SrPuV2O8 (space group I-4m2) by r2SCAN shifted to the HSE06 gap => RI (long-wavelength limit) 2.07, high-frequency relative permittivity 4.30, optical constant n at 589 nm 2.15, static electronic birefringence 0.189, Δn at 589 nm 0.208, constringence 18
Sr2AsN2 (space group C2/m) by r2SCAN shifted to the HSE06 gap => RI (long-wavelength limit) 3.25, high-frequency relative permittivity 10.6, optical constant n at 589 nm 3.05, static electronic birefringence 0.813, Δn at 589 nm 1.497, direct absorption edge (α = 1 μm⁻¹) 1.10 eV
cubic K2LiAlF6 by r2SCAN shifted to the HSE06 gap => RI (long-wavelength limit) 1.42, high-frequency relative permittivity 2.00, optical constant n at 589 nm 1.42, constringence 140, direct absorption edge (α = 1 μm⁻¹) 10.62 eV, calculated absorption threshold measured from the band-gap energy 0.41 eV; vs measured: K2LiAlF6 (phase not stated): refractive index 1.391 (at 589 nm, middle principal value)
NaBi3O2(AsO4)2 (space group P1) by r2SCAN shifted to the HSE06 gap with spin–orbit coupling => RI (long-wavelength limit) 2.06, high-frequency relative permittivity 4.26, optical constant n at 589 nm 2.13, static electronic birefringence 0.088, Δn at 589 nm 0.103, constringence 21
SrP2O6 (space group P21) by r2SCAN shifted to the HSE06 gap => RI (long-wavelength limit) 1.57, high-frequency relative permittivity 2.47, optical constant n at 589 nm 1.58, static electronic birefringence 0.010, Δn at 589 nm 0.010, constringence 82; vs measured: SrP2O6 (amorphous): refractive index 1.5614 (at 546 nm, metaphosphate glass)
Ba2Nb2TeO10 (space group Pbca) by r2SCAN shifted to the HSE06 gap => RI (long-wavelength limit) 1.96, high-frequency relative permittivity 3.82, optical constant n at 589 nm 1.99, static electronic birefringence 0.047, Δn at 589 nm 0.050, constringence 35
Na3DyY2S6 (space group C2/m) by r2SCAN shifted to the HSE06 gap => RI (long-wavelength limit) 2.20, high-frequency relative permittivity 4.86, optical constant n at 589 nm 2.31, static electronic birefringence 0.107, Δn at 589 nm 0.132, constringence 16
Sr3Ca2Bi4 (space group P21/c) by r2SCAN+rVV10 shifted to the HSE06 gap => RI (long-wavelength limit) 3.59, high-frequency relative permittivity 12.9, optical constant n at 589 nm 4.20, static electronic birefringence 0.345, Δn at 589 nm 0.292, direct absorption edge (α = 1 μm⁻¹) 0.58 eV
Tl4Dy3BiS8 (space group R-3m) by r2SCAN+rVV10 shifted to the HSE06 gap => RI (long-wavelength limit) 2.82, high-frequency relative permittivity 7.94, optical constant n at 589 nm 3.16, static electronic birefringence 0.063, Δn at 589 nm 0.066, direct absorption edge (α = 1 μm⁻¹) 2.33 eV
Rb2YPuO4 (space group P2/m) by r2SCAN shifted to the HSE06 gap => RI (long-wavelength limit) 1.94, high-frequency relative permittivity 3.76, optical constant n at 589 nm 2.05, static electronic birefringence 0.132, Δn at 589 nm 0.185, direct absorption edge (α = 1 μm⁻¹) 2.40 eV
SrAg2GaF8 (space group P2/m) by r2SCAN shifted to the HSE06 gap => RI (long-wavelength limit) 2.22, high-frequency relative permittivity 4.93, optical constant n at 589 nm 1.42, static electronic birefringence 1.525, Δn at 589 nm 0.824, direct absorption edge (α = 1 μm⁻¹) 0.88 eV
C18H48Ge4Si (space group R3) by r2SCAN+rVV10 shifted to the HSE06 gap => RI (long-wavelength limit) 1.69, high-frequency relative permittivity 2.87, optical constant n at 589 nm 1.72, static electronic birefringence 0.003, Δn at 589 nm 0.004, constringence 35
Na2AgAsS4 (space group I-4) by r2SCAN+rVV10 shifted to the HSE06 gap => RI (long-wavelength limit) 2.27, high-frequency relative permittivity 5.15, optical constant n at 589 nm 2.44, static electronic birefringence 0.138, Δn at 589 nm 0.190, direct absorption edge (α = 1 μm⁻¹) 2.45 eV
RbBaZnF6 (space group Imma) by r2SCAN shifted to the HSE06 gap => RI (long-wavelength limit) 1.65, high-frequency relative permittivity 2.71, optical constant n at 589 nm 1.91, static electronic birefringence 0.296, Δn at 589 nm 0.645, direct absorption edge (α = 1 μm⁻¹) 1.89 eV
RbGeH (space group P21/m) by r2SCAN+rVV10 shifted to the HSE06 gap => RI (long-wavelength limit) 2.67, high-frequency relative permittivity 7.15, optical constant n at 589 nm 3.42, static electronic birefringence 0.976, Δn at 589 nm 2.503, direct absorption edge (α = 1 μm⁻¹) 1.17 eV
brucite Mg(OH)2 (space group P-3m1) by r2SCAN+rVV10 shifted to the HSE06 gap => RI (long-wavelength limit) 1.56, high-frequency relative permittivity 2.43, optical constant n at 589 nm 1.57, static electronic birefringence 0.035, Δn at 589 nm 0.033, constringence 73; vs measured: refractive index 1.566 (brucite, at 589 nm), electronic permittivity 2.5 (brucite, single crystal, along c, square of measured refractive index), size of the birefringence 0.021 (brucite)
CdCoPu2O8 (space group Cmmm) by r2SCAN+U shifted to the HSE06 gap => RI (long-wavelength limit) 2.60, high-frequency relative permittivity 6.74, static electronic birefringence 0.929, Δn at 589 nm 5.070, direct absorption edge (α = 1 μm⁻¹) 2.15 eV, calculated absorption threshold measured from the band-gap energy 0.06 eV
Sr2CoPdO5 (space group Cmc21) by r2SCAN+U shifted to the HSE06 gap => RI (long-wavelength limit) 2.52, high-frequency relative permittivity 6.36, optical constant n at 589 nm 2.90, static electronic birefringence 0.392, Δn at 589 nm 0.748, direct absorption edge (α = 1 μm⁻¹) 1.52 eV
Tl6AtBr5 (space group C2/m) by r2SCAN shifted to the HSE06 gap with spin–orbit coupling => RI (long-wavelength limit) 2.38, high-frequency relative permittivity 5.64, optical constant n at 589 nm 2.68, static electronic birefringence 0.023, Δn at 589 nm 0.034, direct absorption edge (α = 1 μm⁻¹) 2.22 eV
MgSiF6 (space group R-3) by r2SCAN shifted to the HSE06 gap => RI (long-wavelength limit) 1.36, high-frequency relative permittivity 1.85, optical constant n at 589 nm 1.36, static electronic birefringence 0.001, Δn at 589 nm 0.001, constringence 160
Cs2PbTa6Cl18 (space group R-3) by r2SCAN shifted to the HSE06 gap => RI (long-wavelength limit) 2.33, high-frequency relative permittivity 5.42, optical constant n at 589 nm 3.97, static electronic birefringence 0.001, Δn at 589 nm 0.149, direct absorption edge (α = 1 μm⁻¹) 2.01 eV
Ca3(SeO3)2Cl2 (space group C2) by r2SCAN shifted to the HSE06 gap => RI (long-wavelength limit) 1.79, high-frequency relative permittivity 3.20, optical constant n at 589 nm 1.81, static electronic birefringence 0.113, Δn at 589 nm 0.121, constringence 43
TlBH4 (space group F-43m) by r2SCAN shifted to the HSE06 gap => RI (long-wavelength limit) 1.89, high-frequency relative permittivity 3.56, optical constant n at 589 nm 1.94, constringence 24, direct absorption edge (α = 1 μm⁻¹) 4.89 eV, calculated absorption threshold measured from the band-gap energy 0.01 eV
C26H28CoF2N4O10 (space group P-1) by r2SCAN+rVV10 shifted to the HSE06 gap => RI (long-wavelength limit) 1.66, high-frequency relative permittivity 2.76, optical constant n at 589 nm 1.69, static electronic birefringence 0.284, Δn at 589 nm 0.305, constringence 41